Calculated properties

When SrAg2GeF8 (P2/m) is calculated with DFT-r2SCAN, the stiffness matrix element C44 is 12.0 GPa, the stiffness matrix element C55 is 11.4 GPa, the stiffness matrix element C66 is 15.6 GPa, the stiffness matrix element C15 is -8.3 GPa, the stiffness matrix element C25 is -3.3 GPa and the stiffness matrix element C35 is -11.8 GPa.
When Ba14Ir3Au6 (P3m1) is calculated with DFT-r2SCAN, the calculated band gap is 0.00 eV.
When C6H4I2N2O2 (P21/c) is calculated with r²SCAN+rVV10, the calculated SOC-corrected minimum direct gap is 1.55 eV.
When Sr3Cu4Sn4 (Immm) is calculated with DFT-r2SCAN, the spectral width of the indefinite-permittivity range is 0.00 eV and the interband ε2 averaged over 800–2500 nm is 23.
When ZrFeZn (Imma) is calculated with DFT-r2SCAN, the zirconium site moment is -0.64 μ_B, the iron site moment is 2.61 μ_B and the zinc site moment is -0.04 μ_B.
We ran DFT-r2SCAN on MnPd6Zn (P4/mmm) and found that its average volume per atom is 14.7 Å^3/atom.
When AuPuI6 (P-1) is calculated with r²SCAN+rVV10, the average Bader volume of Au is 26.8 Å3, the average Bader volume of Pu is 23.1 Å3 and the average Bader volume of I is 43.0 Å3.
We ran DFT-r2SCAN on Ba15SrCa4 (P4/mmm) and found that its E_f is 0.01 eV/atom.
When V2Ni5Ir (Pbam) is calculated with DFT-r2SCAN, the net spin moment is 0.00 μB/atom.
When Sr2Pt4P3 (I-4m2) is calculated with DFT-r2SCAN, the incompressibility is 128 GPa.
When Fe2Rh5Zn (I4/mmm) is calculated with DFT-r2SCAN, the resistivity × MFP, worst axis is 22.8 ×10⁻¹⁶ Ω m².
When Y4AuC2 (Cmcm) is calculated with DFT-r2SCAN, the main component Vzz of the EFG tensor at C is -0.36 ×10²¹ V/m² and the C quadrupolar asymmetry parameter ηQ is 0.94.
When WNi12Ge3 (P4/mmm) is calculated with DFT-r2SCAN, the real permittivity ε′ at 633 nm is -11 and the Im(ε) at 633 nm is 30.
We ran DFT-r2SCAN on Rb3(B12H12)At (R-3m) and found that its E_f is -0.49 eV/atom.
When RbIn2PuI6 (R3) is calculated with r²SCAN+U, the net spin moment is 0.50 μB/atom.
We ran DFT-r2SCAN on Sc4Pt2ZnGa (R-3m) and found that its L* (CIELAB colour) is 63, its color coordinate a* is 4, its CIE 1976 b* coordinate is -4 and its chroma in the CIE L*a*b* colour space is 6.